DFT results

compound; case; method; remark; result
bare Ru(0001); "reaction [C2H5O]* + Ru(EtCp)2 → EtCp* + [C2H5O]Ru(EtCp) (Ru(EtCp)2 = bis(ethylcyclopentadienyl)ruthenium) at a full inhibitor layer of ethanol (bound by EtOH → C2H5O* + ½ H2; 5.7 per nm²), less one molecule per cell,, 1.57 nm² cell"; rev-vdW-DF2//r2SCAN+rVV10; "not checked against measurements; from a constrained structure, not a true saddle"; "ΔE‡ relative to the separated reactants 2.61 eV; E_a from the adsorbed state 3.21 eV"
a-In-Ga-O (cation ratio In:Ga = 3:1); "O atom (bonded to 4 In; 3.20 Å from the defect) at an O vacancy holding one H (charge +1; as H on metal; the missing O was bonded to 3 In and 1 Ga; nearest metals In at 2.1 Å, In at 2.4 Å, In at 2.5 Å, Ga at 3.2 Å and Ga at 3.4 Å)"; r²SCAN; "not checked against measurements; a learned potential made the glass; includes a lasting rearrangement of the glass; without the cell's charged background, about 0.2 eV higher per unit of positive charge; with the core hole its sign may differ"; "initial-state contribution to the O 1s binding energy shift from the average over O atoms in the defect-free film -0.13 eV; initial-state contribution to the O 1s binding energy shift, referenced to the same atom with no defect present 0.07 eV"